Simulation summary

When the clean Cu(111) surface after uptake of 27.3 H atoms/nm² (cell area 0.66 nm²) is calculated with RPBE//r2SCAN+rVV10 (remark: a rebuilt layer, which a real surface needn't reach; r2SCAN+rVV10 missed its lab check on level shifts), the work function Φ is 4.49 eV and the change in work function from the unmodified surface is -0.17 eV.
We ran rev-vdW-DF2 on an adsorption layer of CH on the (101̄1) facet of hexagonal MoSi₂ with silicon termination (A = 1.07 nm²) (remark: the surface itself rearranges) and found that its electron work function at a surface coverage of 13.1 nm⁻² is 3.71 eV and its average QTAIM (Bader) charge per adsorbate at 13.1 nm⁻² is -1.79 e.
When oxygen adatom layer on the Al₃Sc(111) surface exposing both aluminum and scandium (A = 1.16 nm²) is calculated with rev-vdW-DF2, the electron work function at a surface coverage of 0.9 nm⁻² is 4.43 eV, the average QTAIM (Bader) charge per adsorbate at 0.9 nm⁻² is -1.65 e and the electron work function at a surface coverage of 13.8 nm⁻² is 5.31 eV.
We ran r2SCAN+rVV10 on pseudomorphic Ti/Ir(110) (2-ML overlayer) and found that its work function Φ is 3.26 eV, its shortest adlayer–Ir(substrate) interatomic distance, first adlayer is 2.66 Å, its Bader charge per atom in the first layer is 0.83 e, its top-layer spin magnetic moment per atom (Hirshfeld, absolute value) is 0.24 μ_B and its top-layer d-band centroid relative to the Fermi energy is 1.12 eV.
We ran r2SCAN+rVV10 on one Ru atom on substrate-free graphene with a V_6 hole (one C6 ring removed) and one F attached to each of its 6 rim atoms (adsorbed state, 72-atom supercell of the sheet) and found that its work function Φ from the vacuum level on the atom's side is 3.76 eV.
When a free-standing 0.73 nm thick (11-20) film of TaN (space group P-6m2) (5 atomic layers) is calculated with PBEsol on rescaled r2SCAN geometries (remark: this method missed its lab check on elements' work functions), the work function is 4.49 eV.
When the clean Mo(110) surface after uptake of 3.6 Br atoms/nm² (cell area 0.84 nm²) is calculated with rev-vdW-DF2//r2SCAN+rVV10 (remark: r2SCAN+rVV10 missed its lab check on level shifts), the work function Φ is 4.46 eV and the change in work function from the unmodified surface is -0.32 eV.
When one Ni atom on free-standing graphene with a single C vacancy, at 2% biaxial tension (where it lands, in a periodic sheet of 71 atoms) is calculated with r2SCAN+rVV10, the work function Φ from the vacuum level on the atom's side is 4.19 eV.
When a SiH adlayer on the Si-terminated PtSi(011) surface (axes b < a < c) (A = 1.58 nm²) is calculated with rev-vdW-DF2 (remark: the surface itself rearranges; a forced packing, past saturation), the electron work function at a surface coverage of 12.7 nm⁻² is 4.41 eV and the average QTAIM (Bader) charge per adsorbate at 12.7 nm⁻² is 0.15 e.
When a rearranged form of bare C54-TiSi2(001), after adsorbing 7.7 Cl per nm² (1.57 nm² cell) is calculated with r2SCAN+rVV10 (remark: a rebuilt layer, which a real surface needn't reach), the work function Φ is 5.55 eV and the change in work function from the unmodified surface is 1.05 eV.
When CH adsorbed on Ru(101̄1) (A = 0.93 nm²) is calculated with rev-vdW-DF2, the electron work function at a surface coverage of 1.1 nm⁻² is 5.05 eV, the average QTAIM (Bader) charge per adsorbate at 1.1 nm⁻² is -0.60 e, the electron work function at a surface coverage of 4.3 nm⁻² is 4.67 eV, the average QTAIM (Bader) charge per adsorbate at 4.3 nm⁻² is -0.59 e, the electron work function at a surface coverage of 7.6 nm⁻² is 4.45 eV and the average QTAIM (Bader) charge per adsorbate at 7.6 nm⁻² is -0.53 e.
We ran r2SCAN+rVV10 on pseudomorphic Rh on monolayer h-BN (2-ML overlayer) and found that its work function Φ is 5.29 eV, its shortest adlayer–N(substrate) interatomic distance, first adlayer is 3.19 Å, its Bader charge per atom in the first layer is 0.00 e, its top-layer spin magnetic moment per atom (Hirshfeld, absolute value) is 0.00 μ_B and its top-layer d-band centroid relative to the Fermi energy is -2.34 eV.
We ran r2SCAN+rVV10 on pseudomorphic Ta/Pd(110) (1 ML) (remark: the program warned about an electronic state; the slab's magnetism may be an artefact) and found that its work function Φ is 4.06 eV, its shortest adlayer–Pd(substrate) interatomic distance, first adlayer is 2.58 Å, its Bader charge per atom in the first layer is 0.93 e, its top-layer spin magnetic moment per atom (Hirshfeld, absolute value) is 0.67 μ_B and its top-layer d-band centroid relative to the Fermi energy is 0.32 eV.
When one Zn adatom on unsupported graphene with a tri-vacancy (adsorbed state, 69-atom supercell of the sheet) is calculated with r2SCAN+rVV10, the work function Φ from the vacuum level on the atom's side is 4.42 eV.
When initially bare TiN(100), after adsorbing 2.8 Cl per nm² (0.71 nm² cell) is calculated with RPBE//r2SCAN+rVV10, the work function Φ is 5.02 eV and the change in work function from the unmodified surface is 2.39 eV.
When CHC adsorbed on W(110) (A = 1.14 nm²) is calculated with rev-vdW-DF2, the electron work function at a surface coverage of 6.1 nm⁻² is 4.26 eV, the average QTAIM (Bader) charge per adsorbate at 6.1 nm⁻² is -1.36 e, the electron work function at a surface coverage of 7.0 nm⁻² is 4.15 eV and the average QTAIM (Bader) charge per adsorbate at 7.0 nm⁻² is -1.34 e.